Crystal  Space group  Functional  Bulk modulus [GPa]
Sc2Mg2Rh  I4/mmm  r2SCAN  63
Cd5STe4  No. 156  r2SCAN+rVV10  45
FeGa2Se4  No. 164  r2SCAN+rVV10  38
BaP2Sn2  No. 105  r2SCAN  39